## Y₂CaCF₄ (R-3m)
DFT-r2SCAN results
equilibrium crystal shape (ECS) elongation: 1
flatness of the Wulff construction: 2
percentage area of the main crystallographic form in the equilibrium habit: 54 %
mean specific surface energy of the Wulff polyhedron: 0.60 J/m²
formation energy ΔEf for a 5 nm crystallite: -3.191 eV/atom
ECS sphericity: 0.78

## SrNpN2 (R-3m)
DFT-r2SCAN results
equilibrium crystal shape (ECS) elongation: 1.02
flatness of the Wulff construction: 1
mean specific surface energy of the Wulff polyhedron: 0.73 J/m²
formation energy ΔEf for a 5 nm crystallite: -1.274 eV/atom

## ScEuS₂ (R-3m)
DFT-r2SCAN results
equilibrium crystal shape (ECS) elongation: 1.02
flatness of the Wulff construction: 1
percentage area of the main crystallographic form in the equilibrium habit: 100 %
mean specific surface energy of the Wulff polyhedron: 0.59 J/m²
formation energy ΔEf for a 5 nm crystallite: -2.147 eV/atom
ECS sphericity: 0.81

## Ho2O2Se (P-3m1)
DFT-r2SCAN results
equilibrium crystal shape (ECS) elongation: 1.34
flatness of the Wulff construction: 1
percentage area of the main crystallographic form in the equilibrium habit: 96 %
mean specific surface energy of the Wulff polyhedron: 0.74 J/m²
formation energy ΔEf for a 5 nm crystallite: -3.341 eV/atom
ECS sphericity: 0.81

## thulium(III) sulfide (Tm₂S₃) (R-3c)
DFT-r2SCAN results
equilibrium crystal shape (ECS) elongation: 1
flatness of the Wulff construction: 1.69
mean specific surface energy of the Wulff polyhedron: 0.60 J/m²
formation energy ΔEf for a 5 nm crystallite: -2.259 eV/atom

## EuCuTeF (P4/nmm)
DFT-r2SCAN results
equilibrium crystal shape (ECS) elongation: 1
flatness of the Wulff construction: 1.24
percentage area of the main crystallographic form in the equilibrium habit: 90 %
mean specific surface energy of the Wulff polyhedron: 0.38 J/m²
formation energy ΔEf for a 5 nm crystallite: -1.990 eV/atom
ECS sphericity: 0.87

## NbScDy₂O₇ (Imma)
DFT-r2SCAN results
equilibrium crystal shape (ECS) elongation: 1.03
flatness of the Wulff construction: 1.05
percentage area of the main crystallographic form in the equilibrium habit: 45 %
mean specific surface energy of the Wulff polyhedron: 1.12 J/m²
formation energy ΔEf for a 5 nm crystallite: -3.504 eV/atom
ECS sphericity: 0.90

## Hf2GaN (P63/mmc)
DFT-r2SCAN results
equilibrium crystal shape (ECS) elongation: 1.35
flatness of the Wulff construction: 1
percentage area of the main crystallographic form in the equilibrium habit: 45 %
mean specific surface energy of the Wulff polyhedron: 1.91 J/m²
formation energy ΔEf for a 5 nm crystallite: -0.980 eV/atom
ECS sphericity: 0.93